crystal & space group & case & method & result \\
\hline
Au$_2$Pd$_3$Ti & Cmmm & - & BEEF-vdW & volume 16.5 Å³ per atom \\
MnRbSb & P4/nmm & on the lattice of RbMnAs & rev-vdW-DF2 & magnetic moment 0.00 μB per atom \\